Computed values

Crystal  Symmetry  System  Theory  Remark  Result
normal-density amorphous SiO₂ prepared by bond switching with a single W interstitial  -  charge 0, mean over cells  r2SCAN  the glass is a bond-switching model  Bader charge of W (at the start of migration) 1.30 e; net spin moment (at the start of migration) 1 μB; distance from W to its nearest atom (at the start of migration) 1.80 Å; strain energy of the glass (at the start of migration) 12.88 eV
(2×1)-reconstructed Si₀.₅Ge₀.₅(100) surface with each dimer atom terminated by one hydrogen atom  -  etch step (*Si)2(*SiH)GeH → the surface without it + GeH2(g) (GeH2 leaving, with its neighbour's H), at the Ge that starts bonded to H at 1.54, Si at 2.40, Si at 2.41 and Si at 2.44 Å, whose 2.41 Å bond breaks, whose 2.40 Å bond breaks, whose 2.44 Å bond breaks, 1.22 nm² cell  r2SCAN+rVV10  one random arrangement of the alloy; the saddle covers only part of the step  change in the cell's outward dipole (at the transition state, from the surface before the step) -0.05 e Å; Hirshfeld charge of the reacting Ge atom (at the transition state) 0.12 e; Hirshfeld charge of the reacting H atom (at the transition state) -0.06 e
alpha-aluminum oxide  -  silicon interstitial defect  HSE06  a lower state may be missing; the host's gap may be too narrow; this method missed its lab check  transition level below conduction band (-2/-4) 0.88 eV
wurtzite ZnO  P63mc  Mn on Zn's site, charge 0, spin 5/2, about C3v symmetry, nucleus: Mn with 4 O at 2.03 to 2.04 Å, part of the defect and with the most spin  DD-PBE0 on HSE06 geometries  not checked against measurements  quadrupole coupling eQVzz/h of ⁵⁵Mn 4.36 MHz
initially clean, unterminated 4H-SiC(11-20) after adsorbing 18.6 nm⁻² of H  -  1.07 nm² cell  r2SCAN+rVV10  a rebuilt layer, which a real surface needn't reach; this method missed its lab check on level shifts  highest occupied level of the slab's upper half (relative to vacuum) -5.58 eV; lowest unoccupied level of the slab's upper half (relative to vacuum) -2.20 eV
gaseous W(CF3)F5  -  name: pentafluoro(trifluoromethyl)tungsten  G0W0@ωB97X-D3(BJ)//ωB97X-D3(BJ)  not checked against measurements  binding energy of occupied level 7 (counted from the highest, with levels of like energy grouped) 17.4 eV; binding energy of occupied level 8 (counted from the highest, with levels of like energy grouped) 18.5 eV; binding energy of occupied level 9 (counted from the highest, with levels of like energy grouped) 19.1 eV; binding energy of occupied level 10 (counted from the highest, with levels of like energy grouped) 20.3 eV; binding energy of occupied level 11 (counted from the highest, with levels of like energy grouped) 20.7 eV; binding energy of occupied level 12 (counted from the highest, with levels of like energy grouped) 23.9 eV
product complex of the gas-phase ligand exchange SiF4 + Al(N(CH3)2)3 → SiF3N(CH3)2 + Al(N(CH3)2)2F  -  singlet  ωB97X-D3(BJ)  -  entropy at 298 K and 1 bar relative to the separated reactants -186.6 J/(mol K); Si-N distance (additional bond between the two reactants) 1.99 Å; Si-N Mayer bond order (additional bond between the two reactants) 0.72; total Hirshfeld charge on the first reactant's atoms -0.41 e
wurtzite gallium(III) nitride  P6₃mc  boron replacing gallium neighboring fluorine replacing nitrogen, charge +1, spin 1/2, about C1 symmetry, nucleus: Ga with 4 N at 1.93 to 1.96 Å, 3.15 Å from the atom with the most spin  r2SCAN on HSE06 geometries  this charge is never the stable one; the isotropic part lacks core polarization; in a test radical the isotropic part was over 25% off the all-electron value  isotropic ⁶⁹Ga hyperfine coupling a 98.7 MHz; axial ⁶⁹Ga hyperfine coupling b (A∥ = a + 2b) 3.60 MHz
dissociation of adsorbed HCHO into adsorbed CH₂ and O on CH₂CHCHCH₂-precovered Mo(110) (1.8 CH₂CHCHCH₂ per nm²)  -  1.12 nm² cell  harmonic transition-state theory on rev-vdW-DF2  this method missed its lab check on clean surfaces' barriers; the layer has a lower arrangement that the search missed; any barrier to entering the layer is left out  log10 of the reaction probability per collision from the gas (300 °C, if the layer doesn't block it) 0.0
second transition state in the aqueous cleavage of the Hf-O bond of Hf(OH)3-OY(OH)2(H2O) (a cluster model of doped or mixed HfO2) by H3PO4  -  3 further explicit waters, etchant at 1 mol/L, a path on which the metal first binds the new group; at this point: H transfer  ωB97M-V/SMD//B3LYP-D4  -  Hf-O Wiberg bond order (bond to the leaving group) 0.31; intrinsic atomic orbital charge on the central Hf 1.73 e; intrinsic atomic orbital charge on the leaving O -0.74 e
amorphous In-Zn oxide (In:Zn = 1:5)  -  In atom (bonded to 5 O; to 6 O without the defect; 2.35 Å from the defect) at an O vacancy (charge +2; the missing O was bonded to 3 In and 1 Zn; nearest metals In at 2.3 Å, In at 2.4 Å, In at 2.7 Å, Zn at 2.8 Å and Zn at 3.2 Å)  r2SCAN  not checked against measurements; a learned potential made the glass; without the cell's charged background, about 0.2 eV higher per unit of positive charge; with the core hole its sign may differ  initial-state In 1s binding-energy shift (relative to its element's mean in the defect-free film) 0.47 eV; initial-state In 1s binding-energy shift (relative to the same atom without the defect) 0.47 eV
amorphous In-Ga-Zn oxide (In:Ga:Zn = 1:3:2)  -  Ga atom (neighbours O at 1.86, 1.89 and 1.94 Å; H at 1.57 Å; nearest metal Ga at 2.78 Å; 1.57 Å from the defect) at an O vacancy holding one H (charge +1; as H on metal; the missing O was bonded to 2 Ga and 1 Zn; nearest metals Ga at 1.8 Å, Zn at 2.0 Å, Ga at 2.8 Å, Zn at 3.3 Å and Ga at 3.5 Å)  HSE06 ΔSCF on r2SCAN geometries  not checked against measurements; a learned potential made the glass; includes a lasting rearrangement of the glass; without the cell's charged background, about 0.2 eV higher per unit of positive charge  core-level Ga 2p binding-energy shift (relative to its element's mean in the defect-free film) 0.28 eV
Br-covered Nb(110) at a coverage of 1.1 Br atoms/nm², starting from the clean surface  -  0.92 nm² cell  r2SCAN+rVV10  -  number of broken back bonds in the cell 0
aqueous cleavage of the Si-O bond of Si-OH at a corner of the cage Si4O6, whose other corners bear H (a cluster model of SiO2) by water  -  3 further explicit waters, in pure water, associative path  PBE0-D3(BJ)/SMD//B3LYP-D4  this method missed its lab check  Gibbs energy barrier at 25 °C (largest rise from the reactants or any minimum reached first) 42.8 kJ/mol; log10 of the Eyring rate per bond in s⁻¹ (25 °C, in pure water) 5.3
metal–ferroelectric–metal stack (P4mm PbZr₀.₅Ti₀.₅O₃ (001) film, TiC (001) electrodes, short-circuited)  -  17 cation planes thick, ending in (Zr,Ti)O2, ordered alloy, rock-salt TiC strained to fit the film, abrupt single-domain model  r2SCAN+rVV10  this method missed its lab check; the electrode is strained by up to 7.7%; carriers spilled into the film in r2SCAN+rVV10, so barriers and fields reflect a pinned band edge, not the interface; includes any change in the interface's bonding  change in the electron barrier on polarization switching (pointing away from the electrode minus toward it) 1.27 eV; effective screening length 0.076 Å
dimerized Si(100)-(2×1) with one terminal Si-Cl bond per dimer atom  -  etch step Cl2(g) → Cl (held as an anion, near the surface but with no covalent bond to it) + Cl (on the site's neighbour Si and the site's own Si), with the surface's Si-Si (the named bond) parted (the first reaction of Cl2 near the Si-Si back bond of (*Ge)(*Si)SiCl2; once the site has reacted with 1 Cl2; Ge in place of one of the site's Si neighbours), 1.18 nm² cell  r2SCAN+rVV10  not checked against measurements; includes the strain of a crowded layer  adsorption energy before reaction (negative if bound) -0.22 eV; reaction energy (from the separated reactants to the product) 0.25 eV